DFT results

Crystal; System; Functional; Remark; Intensity-weighted mean harmonic frequency [1/cm]; Harmonic wavenumber ν̃ of the deuterated analogue (D instead of H) [1/cm]
Si(110) surface with all other sites capped by H; "band of the bend of SiH bonded to three Si (mixed with the wag of PH2 bonded to Si; 7 modes per cell) at the reacting site after the step PH3(g) → PH2* + H* (at two bonded surface atoms (bare Si and bare Si)), 1.3 nm² surface cell"; r2SCAN+rVV10; the product may have lower forms; 632; 475